First-principles data

formula	symmetry	case	method	remark	result
WTaSe₄	P6̄m2	biaxial ε∥ = +1.5%, (0001) plane	DFT-r2SCAN	-	near-Fermi-level density of states (DOS, window half-width ≈ 0.2 eV) 0.399 states/eV per atom
1T-SnSe₂	P3̄m1	+2% strain along [11̄00], no Poisson relaxation	PBE+D3(BJ)	-	frequency of the lowest Γ-point optical mode (negative values denote imaginary frequencies) 121.3 cm-1
sinoite (Si₂N₂O)	-	+1% [010] uniaxial strain	SevenNet-0 (machine-learned potential)	-	strain energy per atom 0.829 meV/atom; longitudinal stress in uniaxial tension (+) or compression (−) 2.190 GPa
wurtzite InSb	-	biaxial ε∥ = -1.6%, (0001) plane	MACE-MPA-0+D3(BJ) (machine-learned potential)	-	frequency of the lowest Γ-point optical mode (negative values denote imaginary frequencies) 30.36 cm-1
NiMo₃Ti₂	Cm	at 1.5 GPa	MACE-MPA-0 (machine-learned potential)	-	mean atomic volume 15 Å³/atom
CuNi	P4/mmm	-	DFT-PBE	doubtful: it includes the strain energy of another functional's geometry	E_form 0.0 eV atom⁻¹
NaY3S3TeSe	P-6	-	HSE06@PBE	-	calculated minimum vertical band gap 2.161 eV
ScGeGaTe₄	F222	at the lattice parameters of ScGeSbTe₄	DFT-PBEsol	-	avg. NN distance rNN 2.887 angstrom; mean Ga-site bond distance (CN = 6) 2.973 angstrom
CaZrB4C4	P4/m	-	MACE-MPA-0 (machine-learned potential)	-	VRH shear modulus G 105.1 GPa; modulus of elasticity (Hill average) 269.5 GPa; elastic stiffness coefficient c11 557.2 GPa; elastic stiffness coefficient c12 288.8 GPa; elastic stiffness coefficient c13 38.82 GPa; elastic stiffness coefficient c33 257.7 GPa
Bi2InGaO6	P-6m2	-	DFT-r2SCAN	-	hole effective mass mh* harmonically averaged over directions 1.353 mₑ
Ni₃Al₂P	R3̄m	-	PET-OMat-S (machine-learned potential)	-	E_form -0.5 eV atom⁻¹
CoTi₃Si₃Ge	Pm	-	DFT-r2SCAN	-	calculated E_gap 0.0 eV
Sc2InGaSe6	R3	+1% biaxial strain in the (0001) plane	DFT-PBEsol	-	mean atomic volume 24 Å³/atom
Be2HfCo	Fm-3m	-	DFT-PBEsol	-	density ρ 9.354 g/cc; avg. NN distance rNN 2.451 angstrom; lattice parameter a 5.661 angstrom; mean Hf-site bond distance (CN = 8) 2.451 angstrom
CsAsF₆	R3̄	-	r²SCAN+rVV10+SOC	-	mean atomic volume 16 Å³/atom
CuAlW2O8	P2	-	PBE+U	-	calculated minimum vertical band gap 1.151 eV